Formula	Symmetry	Case	Method	Substitution energy [eV]
orthorhombic indium orthovanadate	-	Ir_{In} defect, 1 of 6 replaced	r2SCAN	3.15
Nb2TiC3	C2/m	O substituting for C (site 1 of 2), 1 in 18	SevenNet-l3i5 (machine-learned potential)	-2.24